[r2SCAN] monoclinic Be2Al6O11 (P21, #4): calculated volume deformation potential aV of the bandgap = -10.06 eV, dE_g/dP = 43.1 meV per GPa, calculated hydrostatic deformation potential of the lowest direct gap (dE_g^dir/dlnV) = -10.06 eV
[r2SCAN] Sr3CaH6F2 (F-43m): calculated volume deformation potential aV of the bandgap = 1.75 eV, dE_g/dP = -37.6 meV per GPa, calculated hydrostatic deformation potential of the lowest direct gap (dE_g^dir/dlnV) = 1.75 eV